First-principles data

[r2SCAN+rVV10] WTa2B6 in R-3m (remark: doubtful: the cell and its end members may not have kept one structure): mixing energy relative to TaB2 and WB2 in the P6/mmm structure = 4.676 meV per atom